Task: estimate the r2SCAN+rVV10 result for polar Pca2₁ ZrO2 with cation-site fractions of 3.12% Ge and 3.12% Sn (cell and ions relaxed to zero stress, single Zr30GeSnO64 SQS cell).
Answer: effective coordination number of O 3.3 and average length of bonds to O 2.129 Å

Task: estimate the r2SCAN+rVV10 result for polar Pca2₁ ZrO2 with cation-site fractions of 3.12% Ge and 3.12% Ce (cell and ions relaxed to zero stress, single Zr30GeCeO64 SQS cell).
Answer: effective coordination number of O 3.3 and average length of bonds to O 2.135 Å

Q: What does r2SCAN+rVV10 give for antipolar orthorhombic (Pbca) Hf0.25Zr0.75O2 with Ca on 3.12% of the cation sites and compensating vacancies on 1.56% of the O sites (stress-free, one quasi-random Zr24Hf7CaO63 cell)?
A: The effective coordination number of O is 3.4 and the average length of bonds to O is 2.143 Å.

Task: estimate the r2SCAN+rVV10 result for Na/Ga co-doped rocksalt ZnO with 8.33% Na and 8.33% Ga on the cation sites (cell and ions relaxed to zero stress, single Zn40Na4Ga4O48 SQS cell).
Answer: effective coordination number of O 5.8 and average length of bonds to O 2.119 Å